second transition state in the aqueous cleavage of the Zr-N bond of ZrF3-NH2 (a cluster model of the oxidised surface of a nitride of Zr) by H2O2 (keeping its O-O bond), 3 further explicit waters, etchant at 1 mol/L, a path on which the metal first binds the new group; at this point: 3 H transfers by B3LYP-D4/C-PCM => Zr-N distance (bond to the leaving group) 2.395 Å, magnitude of the imaginary frequency 631 cm-1